Computed values

## ZnSe (F-43m) with Al on 6.25% of the Zn sites (1.4×10²¹ cm⁻³), periodic array of neutral dopants, at the undoped r2SCAN lattice, no spin-orbit coupling
HSE06 on r2SCAN geometries results
remark: not checked against measurements
dopant scattering strength for electrons 1.25 eV from the band edge at scattering vector 1.11 Å⁻¹, as rms matrix element times cell volume: 18 eV Å³

## hexagonal ZnO (P63mc) in which I substitutes for 1.39% of the O (dopant concentration 5.9×10²⁰ cm⁻³), regularly spaced neutral dopants, constrained to the pristine r2SCAN cell, no SO coupling
DFT (r2SCAN) results
remark: not checked against measurements
dopant scattering strength for electrons 0.54 eV from the band edge at scattering vector 0.40 Å⁻¹, as rms matrix element times cell volume: 75 eV Å³

## Tl-doped InSb (F-43m, 4.5×10²⁰ cm⁻³, 3.12% of In sites substituted), periodic doping, neutral charge state, lattice vectors held at pristine r2SCAN+rVV10 values, SOC off
TASK on r2SCAN geometries results
remark: not checked against measurements
dopant scattering strength for electrons 0.74 eV from the band edge at scattering vector 0.83 Å⁻¹, as rms matrix element times cell volume: 110 eV Å³

## Ge_Zn-doped Zn2SnO4 (P4122) at 3.12% Zn-site occupancy, 7.7×10²⁰ cm⁻³, periodically repeated neutral dopants, site with 6 O neighbors and point symmetry 2, r2SCAN lattice constants of the pristine host, no SOC
LAK on r2SCAN geometries results
remark: not checked against measurements; another form is close in energy, and other methods may prefer it
dopant scattering strength for electrons 1.11 eV from the band edge at scattering vector 0.63 Å⁻¹, as rms matrix element times cell volume: 120 eV Å³

## Se-doped AlP (F-43m, 3.8×10²⁰ cm⁻³, 1.56% of P sites substituted), regularly spaced neutral dopants, constrained to the pristine r2SCAN cell, no SO coupling
HSE06 on r2SCAN geometries results
remark: not checked against measurements
dopant scattering strength for electrons 0.00 eV from the band edge at scattering vector 1.15 Å⁻¹, as rms matrix element times cell volume: 98 eV Å³

## In2O3 (Ia-3) with Lu on 1.56% of the In sites (4.8×10²⁰ cm⁻³), periodic array of neutral dopants, site beside 6 O, at the undoped r2SCAN lattice, site symmetry 2, no spin-orbit coupling
DFT (r2SCAN) results
remark: not checked against measurements; another form is close in energy, and other methods may prefer it
dopant scattering strength for electrons 0.99 eV from the band edge at scattering vector 0.54 Å⁻¹, as rms matrix element times cell volume: 53 eV Å³

## bulk Ge (Fd-3m) containing Pb_Ge defects at a site fraction of 0.781% (3.4×10²⁰ cm⁻³), periodic neutral impurities, r2SCAN lattice of the undoped host, spin-orbit coupling neglected, conduction band minimum taken at the L point
TASK on r2SCAN geometries results
remark: not checked against measurements
dopant scattering strength for electrons 0.02 eV from the band edge at scattering vector 0.96 Å⁻¹, as rms matrix element times cell volume: 38 eV Å³

## P3̅m1 HfS2 with Cl at 6.2×10²⁰ cm⁻³ on 2.08% of S sites, bulk layered compound, periodic impurities in the neutral charge state, lattice vectors from r2SCAN+rVV10 before doping, SOC off
TASK on r2SCAN+rVV10 geometries results
remark: not checked against measurements
dopant scattering strength for electrons 0.00 eV from the band edge at scattering vector 1.00 Å⁻¹, as rms matrix element times cell volume: 27 eV Å³

## bulk Si (Fd-3m) containing Mn_Si defects at a site fraction of 1.56% (7.7×10²⁰ cm⁻³), ordered neutral dopants, r2SCAN lattice parameters of the pristine host, site symmetry -43m, spin-orbit coupling neglected
HSE06 on r2SCAN geometries results
remark: not checked against measurements
dopant scattering strength for electrons 0.04 eV from the band edge at scattering vector 0.58 Å⁻¹, as rms matrix element times cell volume: 12 eV Å³

## MgZnO2 (space group 26, Pmc2₁) with an Cl concentration of 6.6×10²⁰ cm⁻³ on O sites (1.56% of them), ordered alloy, periodic array of neutral dopants, site beside 2 Mg and 2 Zn, at the undoped r2SCAN lattice, site symmetry m, no spin-orbit coupling
DFT (r2SCAN) results
remark: not checked against measurements; another form is close in energy, and other methods may prefer it
dopant scattering strength for electrons 0.78 eV from the band edge at scattering vector 0.56 Å⁻¹, as rms matrix element times cell volume: 47 eV Å³

## substitutionally Cl-doped w-CdS (P6_3mc), Cl on 6.25% of the S sites, 1.2×10²¹ cm⁻³, periodic doping, neutral charge state, lattice vectors held at pristine r2SCAN+rVV10 values, SOC off
LAK on r2SCAN geometries results
remark: not checked against measurements
dopant scattering strength for electrons 0.85 eV from the band edge at scattering vector 0.47 Å⁻¹, as rms matrix element times cell volume: 80 eV Å³

## ZnTe (F-43m) with Al on 6.25% of the Zn sites (1.1×10²¹ cm⁻³), periodic array of neutral dopants, at the undoped r2SCAN+rVV10 lattice, no spin-orbit coupling
TASK on r2SCAN geometries results
remark: not checked against measurements
dopant scattering strength for electrons 0.39 eV from the band edge at scattering vector 1.03 Å⁻¹, as rms matrix element times cell volume: 18 eV Å³